{"compound": "SiH3CH3* → CH3* + SiH3* on silicon-terminated C54-TiSi2(111) with 5.9 preadsorbed I/nm²", "system": "slab area 1.36 × 10⁻¹⁴ cm² per cell", "method": "harmonic transition-state theory on RPBE//rev-vdW-DF2", "remark": "the layer has a lower arrangement that the search missed; DFT didn't follow the whole path", "log10 of the reaction probability per collision from the gas (300 °C, if the layer doesn't block it)": -28.1}
{"compound": "bare (111)-oriented silver surface", "system": "ordered monolayer of the phosphonic acid C11H23O3P (R-PO(OH)2 → RPO3H* + ½ H2, R = undec-10-enyl)", "method": "rev-vdW-DF2", "remark": "not checked against measurements; a small difference, which magnifies errors", "reaction energy per added molecule (on going from 3.47 to 3.97 per nm², negative if favourable) [eV]": -2.2, "reaction energy per added molecule (on going from 3.97 to 4.63 per nm², negative if favourable) [eV]": -1.4}
{"compound": "a bilayer of GaSe-type Ga2SSe (Se-Ga-Ga-S from the bottom) on SnS2 in AbC AbbA stacking", "system": "sites lettered from the bottom, anions in capitals, strained to a common lattice", "method": "optB86b-vdW", "remark": "not checked against measurements", "electrostatic potential step (vacuum above minus below) [mV]": -147.7, "interlayer shear mode of rigid layers [cm-1]": 17.4, "interlayer breathing mode of rigid layers [cm-1]": 29.0}
{"compound": "CH-for-S substitution in a free-standing octahedral (1T) PtS2 monolayer", "method": "dielectric-dependent range-separated hybrid r2SCAN", "most stable charge with Fermi level in mid gap [e]": -1, "highest stable charge [e]": 1, "lowest stable charge [e]": -1}